Calculated properties

formula  symmetry  theory  remark  result
Ca2MgWO6  C2/m  DFT (r2SCAN)  -  CBM effective mass 1.80 m_e
PHSF2  P21/c  r2SCAN+rVV10  -  electron effective mass along b 0.47 m_e; electron mass 4° off the c-axis 1.3 m_e; effective mass of electrons at an angle of 4° to the normal of the (100) plane 8.5 m_e
BaSe₄Zr₂  Cmcm  r2SCAN+rVV10  -  density of states at the Fermi level 0.39 per eV per atom
Ba4Cu3In  Pmm2  DFT (r2SCAN)  -  mean atoms-in-molecules (AIM) basin volume for Ba 34.5 Å3; mean atoms-in-molecules (AIM) basin volume for Cu 31.6 Å3; mean atoms-in-molecules (AIM) basin volume for In 41.4 Å3
Mg14NiSn  Amm2  DFT (r2SCAN)  -  density of states at the Fermi level 0.35 per eV per atom
CsHfLiS₃  Cmcm  DFT (r2SCAN)  -  ΔE_f -1.74 eV per atom
MnO₄V₂  P2₁/c  r2SCAN+U  -  electron density-of-states effective mass 13 m_e; electron effective density of states (Nc) at 300 K 1.2e+21 cm^-3; spacing of the two lowest conduction bands in the spin channel of the CBM 0.00 eV; hole effective mass m_p* 5.2 m_e; m_h* (DOS) 8.8 m_e; effective valence band density of states (300 K) 6.6e+20 cm^-3
GaIrO₄  P2₁/c  DFT (r2SCAN)  -  ΔE_f -1.35 eV per atom
CsNpO₆Pu  C2/m  DFT (r2SCAN)  -  m_e* (3° from [100]) 2.2 m_e; electron effective mass along b 2.5 m_e; electron effective mass at 3° from the normal to the ab plane 9.3 m_e
GaSc₂  P6₃/mmc  DFT (r2SCAN)  metallic, and in good metals electrons carry most of the heat  Pugh's ratio B/G 1.67; longitudinal speed of sound 5.66 km s⁻¹; transverse sound velocity 3.27 km s⁻¹; average acoustic velocity 3.63 km s⁻¹; T_D 396 K; theoretical minimum κ_L 0.91 W m⁻¹ K⁻¹
CoGa₅Mg  P4/mmm  DFT (r2SCAN)  -  average Mg Bader charge 1.63 e; average Co Bader charge -0.57 e; average Ga Bader charge -0.21 e
PdRh₃Te₆  R3  DFT (r2SCAN)  -  elastic constant C11 152 GPa; elastic constant C12 80.0 GPa; elastic constant C13 82.7 GPa; elastic constant C33 103 GPa; elastic constant C44 32.3 GPa; elastic constant C14 0.1 GPa
Ca4MgIn  C2/m  DFT (r2SCAN)  -  average Ca Bader charge 1.13 e; average Mg Bader charge -2.01 e; average In Bader charge -2.50 e
Ir₂MnMo  P4/mmm  DFT (r2SCAN)  -  partial DOS of Mo 4d states at E_F per eV and Mo atom 0.63; partial DOS of Mn 3d states at E_F per eV and Mn atom 0.55; partial DOS of Ir 5d states at E_F per eV and Ir atom 0.51
TiNi3Zn2  P-3m1  DFT (r2SCAN)  -  logarithmic volume derivative of the magnetic moment 3.70; bulk modulus of elasticity 172 GPa
NiPdGe2  Pmc21  DFT (r2SCAN)  -  interband contribution to ε_2 at 0.5 eV 61; interband contribution to ε_2 at 0.75 eV 33; interband contribution to ε_2 at 1 eV 26; interband contribution to ε_2 at 1.25 eV 25; interband contribution to ε_2 at 1.5 eV 23; interband contribution to ε_2 at 2 eV 24
LiMo₂O₆Ta  R3  r2SCAN+U  -  magnetic moment per atom 0.00 μB per atom
Ni₈Sc  I4/mmm  DFT (r2SCAN)  -  Drude plasma energy ħΩ_p 4.22 eV; r.m.s. Fermi speed 3.12 ×10⁵ m/s; interconnect figure of merit ρλ 10.7 ×10⁻¹⁶ Ω m²; min. plasma freq. 4.18 eV; highest plasma frequency ω_p in any direction 4.25 eV; resistivity × MFP along the best axis 10.6 ×10⁻¹⁶ Ω m²
Ba3SmRhO6  R-3c  DFT (r2SCAN)  -  electron density-of-states effective mass 7.3 m_e; electron effective density of states (Nc) at 300 K 5e+20 cm^-3; energy separation between the two lowest conduction bands 0.00 eV; hole effective mass m_p* 6.5 m_e; m_h* (DOS) 12 m_e; effective valence band density of states (300 K) 1e+21 cm^-3
GaPt₃Sn₄Sr₂  P-4m2  DFT (r2SCAN)  -  partial DOS of Sr 4d states at E_F per eV and Sr atom 0.35; partial DOS of Pt 5d states at E_F per eV and Pt atom 0.23; partial DOS of Ga 4s states at E_F per eV and Ga atom 0.096; partial DOS of Ga 4p states at E_F per eV and Ga atom 0.23; partial DOS of Sn 5s states at E_F per eV and Sn atom 0.048; partial DOS of Sn 5p states at E_F per eV and Sn atom 0.39
CdGa₂InSr  I-4m2  DFT (r2SCAN)  -  absorption cross section per particle volume (C_abs/V) for a small sphere immersed in water, 400 to 700 nm 12 μm²/μm³; absorption cross section per particle volume (C_abs/V) for a small sphere immersed in water, 700 to 1350 nm 6.0 μm²/μm³
CsMnNpS3  P21/m  r2SCAN+rVV10  -  EFG V_zz (Cs) -6.43 ×10²¹ V/m²; asymmetry parameter η of the Cs EFG tensor 0.65; absolute value of eQV_zz/h at the cesium nucleus 0.533 MHz; Cs NQR frequency ν_NQR (highest line) 0.109 MHz; EFG V_zz (Mn) -3.28 ×10²¹ V/m²; asymmetry parameter η of the Mn EFG tensor 0.79
Lu(SH)S  Cmc21  r2SCAN+rVV10  -  hole eff. mass (a direction) 0.34 m_e; effective mass of holes in the c direction 0.91 m_e; hole effective mass along [010] 3.2 m_e
Ca₃Ni₂O₆  I4/mmm  DFT (r2SCAN)  -  mean Ni spin moment together with the spin it induces in its surroundings 0.95 μB
Ga₂NbPt₉  P4/mmm  DFT (r2SCAN)  -  ΔE_f -0.57 eV per atom
CGa₆V₁₀  P-31m  DFT (r2SCAN)  -  ΔE_f -0.35 eV per atom
EuO₉Si₃Sn  P-6c2  hybrid DFT (HSE06)  -  calculated minimum direct energy gap 2.29 eV
CsF₆GdRb₂  C2/m  DFT (r2SCAN)  -  effective valence band density of states (300 K) 1.8e+21 cm^-3; E(VB) − E(VB−1) in the spin channel of the valence-band maximum 0.01 eV; energy distance to the opposite-spin VBM 0.76 eV
AlNi₉Zn₂  P4/mmm  DFT (r2SCAN)  -  mean ε2 over 800–2500 nm (interband only, no Drude term) 50
Mn₃RhV₄  P4/mmm  r2SCAN+SOC  -  μ_orb of V (spins ∥ c) -0.016 μB; μ_orb of Rh (spins ∥ c) 0.030 μB; V orbital moment for magnetization along the a axis -0.019 μB; Rh orbital moment for magnetization along the a axis 0.036 μB
AsLa₄S₂Si  P2/m  r2SCAN+rVV10  metallic, and in good metals electrons carry most of the heat  Pugh's ratio B/G 1.70; longitudinal speed of sound 4.91 km s⁻¹; transverse sound velocity 2.82 km s⁻¹; average acoustic velocity 3.13 km s⁻¹; T_D 308 K; theoretical minimum κ_L 0.64 W m⁻¹ K⁻¹
Zr2Zn3In  Fmmm  DFT (r2SCAN)  -  Drude plasma energy ħΩ_p 3.17 eV; r.m.s. Fermi speed 4.00 ×10⁵ m/s; interconnect figure of merit ρλ 20.4 ×10⁻¹⁶ Ω m²; min. plasma freq. 2.96 eV; highest plasma frequency ω_p in any direction 3.42 eV; resistivity × MFP along the best axis 19.2 ×10⁻¹⁶ Ω m²